Simulation summary

compound  symmetry  system  theory  remark  result
amorphous In-Ga-Zn oxide (In:Ga:Zn = 1:1:2)  -  O atom (bonded to 1 In, 1 Ga and 2 Zn; 3.21 Å from the defect) at an O vacancy holding two H (charge 0; as two H on metals; the missing O was bonded to 1 In, 1 Ga and 2 Zn; nearest metals In at 1.9 Å, Zn at 2.4 Å, Zn at 2.4 Å, Ga at 2.7 Å and Zn at 3.4 Å)  HSE06 on r²SCAN geometries  such values missed their lab check; a learned potential made the glass; includes a lasting rearrangement of the glass  NQCC C_Q for ¹⁷O 3.20 MHz
amorphous InGaZnO4 with a low mass density of 5.24 g cm⁻³  -  O atom (neighbours Ga at 1.82 Å (which has 4 O), Ga at 1.85 Å (4 O), Ga at 2.01 Å (4 O); 2.6 Å from the defect) at interstitial H (charge -1; as H on metal; nearest metals Ga at 1.6 Å, In at 2.7 Å, Ga at 2.7 Å, Ga at 2.9 Å and Zn at 2.9 Å)  HSE06 on r²SCAN geometries  such values missed their lab check; a learned potential made the glass; usually not the lowest form at this charge  NQCC C_Q for ¹⁷O 5.26 MHz; quadrupole asymmetry parameter η 0.73
the gas-phase reaction GeCl3I → GeCl2I + Cl  -  -  a collision-limit estimate on ωB97M-V//PBE0-D3(BJ)  not checked against measurements  upper-bound log10 k(p→∞) at 200 °C, with k in s⁻¹ -21.6; upper-bound log10 k(p→∞) at 300 °C, with k in s⁻¹ -14.7; upper-bound log10 k(p→∞) at 400 °C, with k in s⁻¹ -9.9
wurtzite Al0.75Sc0.25N with B on 8.33% of the cation sites  -  (0001) film at +1% biaxial strain, one quasi-random Al32Sc12B4N48 cell, lowest unconstrained path found for polarization reversal in 48 formula units  r²SCAN+rVV10  -  transition-state volume per cation 21.98 Å³; transition-state c/a ratio 1.495; calculated band gap (at the transition state) 2.99 eV
the fourth transition state in the aqueous cleavage of the Si-Sn bond of SiH3-SnH3 (a cluster model of SiGeSn) by HF2⁻  -  3 further explicit waters, etchant at 1 mol/L, associative path; at this point: H transfer  B3LYP-D4/C-PCM  -  length of the Si–Sn bond to the leaving group 4.397 Å; modulus of the imaginary frequency ω_i 1306 1/cm
gas-phase dissociation SnMe3(NHMe)⁺ → SnMe2(NHMe)⁺ + CH3  -  -  ωB97M-V//ωB97X-D3(BJ)  not checked against measurements  dissociation energy at 0 K 1.47 eV
7 at.% F-doped silica glass (SiOF) modeled as Si36F8O68  -  reaction Si-O + H2 → Si-H + H-O of one molecule with one Si-O bond, on average for 3 bonds taken as representative  rev-vdW-DF2 on r²SCAN+rVV10 geometries  barely checked against measurements; the glass is a bond-switching model; probably about 0.2 eV too low, to judge by coupled cluster on molecules; at some sites a higher saddle may lie on the way  energy of the transition state with respect to the separated reactants (free molecule and glass) 2.57 eV; E_act with respect to the molecule's most favorable state next to the bond 2.72 eV
titanium (Ti)  P63/mmc  Si randomly substituted for Ti, 6.2 defects per 100 lattice sites  GGA-PBEsol  -  minimum Si–Si nearest-neighbor distance 2.91 Å; minimum Si–Ti nearest-neighbor distance 2.59 Å; minimum Ti–Ti nearest-neighbor distance 2.66 Å
titanium diboride (TiB2)  P6/mmm  V_B–H complex  r²SCAN+rVV10 on rescaled r²SCAN geometries  not checked against measurements  log10 of the vacancy-to-host-atom ratio at which half of the hydrogen is trapped at 100 °C -24.9; log10 of the vacancy-to-host-atom ratio at which half of the hydrogen is trapped at 400 °C -14.2; log10 of the vacancy-to-host-atom ratio at which half of the hydrogen is trapped at 800 °C -9.3
single Co atom on free-standing monolayer 1H-MoTe2 with one Te of the top layer substituted by O  -  relaxed adsorption configuration, approached from below  r²SCAN+rVV10  -  Bader partial charge of cobalt 0.27 e; local magnetic moment on the Co atom from Hirshfeld partitioning 1.69 μ_B; net spin moment 1 μ_B; shortest Co-Te distance 2.42 Å; shortest Co-Mo distance 2.73 Å
aqueous half-reaction [VO2F2]⁻ + H2O + H⁺ + e⁻ ⇌ [VOF2(OH)(H2O)]⁻  -  -  LC-ωPBE-D3(BJ)/SMD//B3LYP-D4 with no outer waters  the same calculation in ωB97M-V/SMD missed its lab check; the method's mean absolute error on like measurements is 0.44 V  standard-state reduction potential referenced to SHE 0.56 V
tantalum (Ta)  Im-3m  vacancy-mediated jump of one Sn solute atom into an adjacent vacant Ta site, d = 2.86 Å, Δ(x, y, z) = (0.5, 0.5, 0.5) in fractional coordinates  GGA-PBEsol  not checked against measurements  activation barrier for the jump 0.68 eV
La1 Ru3 Si2  P6/mmm  at the r2SCAN equilibrium geometry  HSE06 hybrid DFT  -  ρ₀λ product along a (constant mean free path approximation) 67.4 ×10⁻¹⁶ Ω m²; c-axis ρ₀λ figure of merit in the constant-mean-free-path approximation 19.7 ×10⁻¹⁶ Ω m²; product of bulk resistivity and electron mean free path ρ_0λ (constant λ, conductivity averaged over directions) 37.3 ×10⁻¹⁶ Ω m²
B-tantala  C2/c  vanadium at the Ta position  HSE06 hybrid DFT  the carriers may be the host's own; a charge may not be stable; this method missed its lab check  maximum stable charge state 2 e
alpha-cristobalite SiO2 (101) surface carrying 4.9 × 10¹⁴ single silanols/cm²  -  band of the O-H stretch of hydrogen-bonded OH bonded to Hf and Si (one mode per cell) at the reacting site after the step O-H* + HfBr4 → O-HfBr3* + HBr, lateral cell size 1.6 nm²  GGA-PBEsol  the product may have lower forms  mean length of the bonds involved in the stretch 0.999 Å
zinc-blende AlP  F-43m  Si on P's site  r2SCAN meta-GGA  the spin is unsure  unpaired-spin count for q = 0 1; unpaired-spin count for q = -1 0.0
amorphous In-Ga mixed oxide with a molar In-to-Ga ratio of 3:1  -  O atom (neighbours Ga at 1.81 Å (which has 4 O), In at 2.04 Å (5 O), In at 2.22 Å (6 O); 2.91 Å from the defect) at an O vacancy holding one H (charge -1; as H on metal; the missing O was bonded to 1 In and 2 Ga; nearest metals Ga at 1.8 Å, In at 2.0 Å, Ga at 2.7 Å, Ga at 3.0 Å and Ga at 3.5 Å)  LAK ΔSCF on r²SCAN geometries  not checked against measurements; a learned potential made the glass; it may ionize in a larger cell; metals trap two of the electrons, and in HSE06 such forms are almost never as stable as charge +1; without the cell's charged background, about 0.2 eV higher per unit of positive charge  O 1s core-level binding energy shift relative to the O average in the defect-free film -0.32 eV
protolytic elimination of HCl from TiCl4 + HI to form TiCl3I in the gas phase  -  -  transition-state theory with Eckart tunneling on r²SCAN-D4//ωB97X-D3(BJ)  the same calculation in ωB97M-V missed its lab check on rates  log10 k_HPL at 100 °C (k in cm³/molecule/s) -19.8; log10 k_HPL at 200 °C (k in cm³/molecule/s) -18.2; log10 k_HPL at 300 °C (k in cm³/molecule/s) -17.1; log10 k_HPL at 400 °C (k in cm³/molecule/s) -16.3
one HF molecule on free-standing monolayer 1H-WS2 with two S vacancies, one in each face and as close as they can be  -  -  RPBE-D3(0) on r²SCAN+rVV10 geometries  r2SCAN+rVV10 missed its lab check on the few such cases measured; one such state, which may not be the lowest  energy relative to the free gas (dissociated and chemisorbed) -0.31 eV
β-Si3N4(0001) surface terminated with 6.0 NH2 and 6.0 NH per nm²  -  band of the antisymmetric N-H stretch of weakly hydrogen-bonded NH2 bonded to Si (4 modes per cell) at the reacting site before the step N-H* + Hf(MeCp)2Me(OMe) → N-Hf(MeCp)2(OMe)* + CH4, lateral cell size 1.5 nm²  rev-vdW-DF2  such values missed their lab check in r2SCAN+rVV10  intensity-weighted mean harmonic frequency 3491 1/cm
amorphous HfO2 with 6.7 OH per nm²  -  reaction O-H* + Hf(MeCp)2Me2 → O-Hf(MeCp)2Me* + CH4 (Hf(MeCp)2Me2 = dimethylbis(methylcyclopentadienyl)hafnium) at a full inhibitor layer of bis(dimethylamino)dimethylsilane (bound by SiMe2(NMe2)2 + H* → SiC4H12N* + C2H7N; 1.7 per nm²), less one molecule per cell,, 1.19 nm² cell, gas at 10 Pa  transition-state theory on ωB97M-V//r²SCAN+rVV10  not checked against measurements; one patch of a glass that a learned potential made; with estimated vibrations  log10 of the net turnover frequency in s⁻¹ at 150 °C, neglecting competing reactions -1.6; log10 of the net turnover frequency in s⁻¹ at 250 °C, neglecting competing reactions -0.6; log10 of the net turnover frequency in s⁻¹ at 350 °C, neglecting competing reactions -1.0
the gas-phase reaction ZnMe(SMe) → ZnMe + SMe  -  -  ωB97M(2)//PBE0-D3(BJ)  not checked against measurements  bond-breaking enthalpy at 298 K 332.1 kJ mol⁻¹
CHC(ads) → C2(ads) + H(ads) on Mo(110) at an O precoverage of 14.3 nm⁻²  -  simulation cell of 1.12 nm² in the surface plane  optB88-vdW//rev-vdW-DF2  not checked against measurements; the surface itself rearranges; the layer rearranges into a higher form than its reference, and a lower one may exist; an adsorbed atom has sunk below the surface; the search may have missed a lower arrangement of the layer  reaction energy relative to isolated adsorbed species, without coadsorbate interactions 0.39 eV
hexagonal lanthana  P-3m1  Zn at the La position (Zn_La), total spin moment of 0 μB in the -1 charge state and 1 μB in the -2 charge state  r2SCAN meta-GGA  one charge is never the lowest (negative U); the host itself traps this carrier about as well; this method missed its lab check  trap level E_t − E_v (−2/−1) 4.18 eV; trap depth E_c − E_t (−2/−1) 0.05 eV